the gas-phase reaction Mo(acac)3 → Mo(acac)2(CH3) + CH3C(O)CHCO (acac: acetylacetonate) was studied in rev-vdW-DF2//PBE0-D3(BJ) (remark: the same calculation in ωB97M-V missed its lab check on main-group barriers; the saddle lies below the separated products; a bond opens before this saddle, over an unknown barrier), where its Eyring activation enthalpy at 298 K (single step) equals 222.0 kJ/mol.
Within CCSD(T)//PBE0-D3(BJ), the gas-phase reaction GaH2(NMe2) → GaH + HNMe2 (remark: not checked against measurements) is found to have a one-step enthalpy of the transition state relative to the reactants at 298 K of 241.5 kJ/mol.